First-principles data

Cl$_{5}$Cs$_{3}$Cu in Ibam by r²SCAN+rVV10 -> elastic modulus c$_{11}$ 20.1 GPa, elastic modulus c$_{12}$ 8.8 GPa, elastic modulus c$_{13}$ 12.8 GPa, elastic modulus c$_{22}$ 26.3 GPa, elastic modulus c$_{23}$ 11.5 GPa, elastic modulus c$_{33}$ 25.1 GPa